PBEsol run on Cr4AuGeC2 (P-6m2), (11-20) surface, film 4.3 angstroms in thickness finished: electronic DOS in a window of about ±0.2 eV centered on the Fermi energy = 0.895 states/eV per atom, spin polarisation near the Fermi level = -1.36 %, max. atomic spin moment m_s = 0.850 Bohr magnetons
vdW-DF2 run on ordered NiGa0.8Al0.2 (P4/mmm), (110) surface, film 8.2 angstroms in thickness (remark: doubtful) finished: electronic DOS in a window of about ±0.2 eV centered on the Fermi energy = 0.557 states/eV per atom
WC run on VRh (P4/mmm) finished: electronic DOS in a window of about ±0.2 eV centered on the Fermi energy = 1.086 states/eV per atom, average v_F = 4.409 10⁵ m/s
r²SCAN run on La3Ni4Si2 (C2/m) finished: electronic DOS in a window of about ±0.2 eV centered on the Fermi energy = 0.747 states/eV per atom
r²SCAN run on NiAgF2 (R-3m), (11-20) surface, film 5.8 angstroms in thickness (remark: doubtful) finished: electronic DOS in a window of about ±0.2 eV centered on the Fermi energy = 0.465 states/eV per atom, spin polarisation near the Fermi level = -70.14 %
HSE06 run on AgCu9 (C2/m), (100) surface, film 12.1 angstroms in thickness finished: electronic DOS in a window of about ±0.2 eV centered on the Fermi energy = 0.250 states/eV per atom
r²SCAN run on Mn2ZrGe2 (I4/mmm), (100) surface, film 3.8 angstroms in thickness finished: electronic DOS in a window of about ±0.2 eV centered on the Fermi energy = 0.432 states/eV per atom, spin polarisation near the Fermi level = 21.73 %, max. atomic spin moment m_s = 4.069 Bohr magnetons
PBEsol run on Ag8Cu (C2/m), (100) surface, 8.7 Å film (remark: doubtful) finished: electronic DOS in a window of about ±0.2 eV centered on the Fermi energy = 0.307 states/eV per atom